DFT results

- hexagonal tungsten disilicide (P6_222, No. 180), under biaxial strain of -2% in the (11-20) plane: r²SCAN (remark: doubtful: the gap is so narrow that the bands may be crossed or inverted) calculated smallest direct gap 0.730 eV
- ScYN2 (P4/mmm, No. 123), lattice fixed to that of ScInN2: PBE (remark: doubtful) G_Hill 155.9 GPa, modulus of elasticity (Hill average) 381.7 GPa, C11 445.5 GPa, C12 157.2 GPa, C13 109.0 GPa, C33 437.8 GPa
- stishovite (silicon dioxide), +1.5% [100] uniaxial strain: BKS (force field) strain energy 2.729 meV/atom, tension-positive uniaxial stress 7.639 GPa
- Mg3CdF8 (Pmmm, No. 47), lattice fixed to that of Mg3ZnF8: PBEsol calculated energy gap 4.99 eV
- Sc4Te3Se3, 2D slab: PBEsol E_vac − E_CBM 4.90 eV
- Cd2MnZnSe4 (Cm, No. 8): PBE orientationally averaged effective hole mass (harmonic average) 0.143 m_e, largest single-site spin moment (m_max) 4.291 Bohr magnetons
- hafnium mononitride (F-43m, No. 216), +2.4% (001) biaxial strain, out-of-plane dimension fixed: PW91 mean density of states in a window of roughly ±0.2 eV centred on EF 0.346 states/eV per atom, average vF 7.104 10⁵ m/s, strain energy 22.13 meV/atom, avg. in-plane stress (+ = tension) 9.667 GPa
- LaYLuScO6 (R3): PBEsol E_form -3.50 eV atom⁻¹